Compound, Symmetry, Case, Theory, Remark, Result
alpha-quartz SiO2, -, "H interstitial next to F at the O position, charge 0, C1 symmetry, local vibrational mode: the highest of 4, mainly a stretch of Si-H", r2SCAN, -, harmonic frequency 2512 1/cm; harmonic wavenumber with deuterium substituted for the hydrogen atom of the defect 1803 1/cm; ω_harm (²⁸Si → ³⁰Si at one Si 1.44 Å from defect H) 2510 1/cm
(0001) face of beta-Si3N4 carrying 6.0 NH2 sites and 6.0 NH sites per nm², -, "band of the scissor of NH2 bonded to two Si (one mode per cell) at the reacting site before the step N-MoF5* + NH3 → N-MoF4(NH2)* + HF (earlier: MoF6 binds at N-H and loses F as HF; one surface proton had also moved), supercell cross-section 1.5 nm²", PBEsol, such values missed their lab check in r2SCAN+rVV10, harmonic vibrational frequency 1530 1/cm
bare Ru(0001), -, "band of the bend of NH bonded to N and two Ru (the higher in wavenumber of 2 such; one mode per cell) at the reacting site after the step N2H4 → NHNH2* + H* (N2H4 dissociates at a bond to H), 1.0 nm² cell", rev-vdW-DF2, such values missed their lab check in r2SCAN+rVV10; the product may have lower forms, harmonic vibrational frequency 1285 1/cm
Si(001)-(2×1) slab with the remaining surface sites passivated by hydrogen, -, "band of the symmetric B-H stretch of BH2 bonded to Ge and Si (one mode per cell) at the reacting site after the step BH3(g) → BH2* + H* (at the two atoms of one dimer (bare Si and bare Ge)), supercell cross-section 2.4 nm²", rev-vdW-DF2, the product may have lower forms, harmonic vibrational frequency 2419 1/cm
4H-SiC, P63mc, "Si on C's site next to interstitial H, 4H polytype, charge +1, Cs symmetry, local vibrational mode: the 3rd highest of 3, mostly of atoms other than the defect's H, in a phonon gap", PBEsol at r²SCAN's lattice, "its lab check passed, but had no case like this", harmonic frequency 663 1/cm
sapphire (Al2O3), -, "H interstitial next to Si at the Al position, charge -1, C3 symmetry, local vibrational mode: the highest of 2, mainly a stretch of Si-H", r2SCAN, "rough, as the stretch pulls hard on its neighbours", harmonic frequency 2833 1/cm; harmonic wavenumber with deuterium substituted for the hydrogen atom of the defect 2026 1/cm
clean Ge(001)-2×1, -, "band of the Ge-H stretch of GeH bonded to three Ge (one mode per cell) at the reacting site after the step Si2H6(g) → Si2H5* + H* (at neighbouring atoms of two dimers in one row (bare Ge and bare Ge)), 2.6 nm² cell", PBEsol, the product may have lower forms, harmonic vibrational frequency 1959 1/cm
2H-MoS2, P63/mmc, "C on S's site next to Cl on S's site, 2H polytype, at the measured lattice, charge -1, C3v symmetry, local vibrational mode: the 2nd highest of 2", RPBE, -, harmonic frequency 593 1/cm
bare Cu(111), -, "band of the skeletal bend at CH bonded to two C (mixed with the bend of CH bonded to two C and Cu; C-C stretch of CH bonded to two C; the 2nd highest in wavenumber of 5 such; one mode per cell) at the reacting site after the step aniline → NHPh* + H* (aniline dissociates at a bond to H), 0.9 nm² cell", rev-vdW-DF2, such values missed their lab check in r2SCAN+rVV10; the product may have lower forms, harmonic vibrational frequency 808 1/cm
gaseous ZrO(OH)⁻, -, "singlet, anion of: hydroxooxozirconium", ωB97X-D3(BJ), -, "vibrational wavenumber in the harmonic approximation (mode 1 out of 6, lowest first) 180 1/cm; vibrational wavenumber in the harmonic approximation (mode 2 out of 6, lowest first) 384 1/cm; vibrational wavenumber in the harmonic approximation (mode 3 out of 6, lowest first) 494 1/cm; vibrational wavenumber in the harmonic approximation (mode 4 out of 6, lowest first) 606 1/cm; vibrational wavenumber in the harmonic approximation (mode 5 out of 6, lowest first) 925 1/cm; vibrational wavenumber in the harmonic approximation (mode 6 out of 6, lowest first) 3944 1/cm"
hydroxylated monoclinic HfO2(-111) slab carrying 2.3 bridging and 2.3 terminal OH groups per square nanometer, -, "band of the skeletal bend at W bonded to five F and two O (mixed with the Hf-F stretch of F bonded to Hf and W; skeletal bend at Hf bonded to F and six O; the 2nd highest in wavenumber of 3 such; 3 modes per cell) at the reacting site after the step O-H* + WF6 → O-WF5* + HF, supercell cross-section 1.3 nm²", PBEsol, "such values missed their lab check in r2SCAN+rVV10; the product may have lower forms; less sure, as it couples to atoms that were held", intensity-weighted ⟨ν̃_harm⟩ 410 1/cm
"fluorinated β-Ga2O3(010), with 2.9 terminal F and 8.7 bridging F per nm²", -, "band of the Ga-F stretch of F bonded to Ga (4 modes per cell), supercell cross-section 1.4 nm²", PBEsol, such values missed their lab check in r2SCAN+rVV10, intensity-weighted ⟨ν̃_harm⟩ 669 1/cm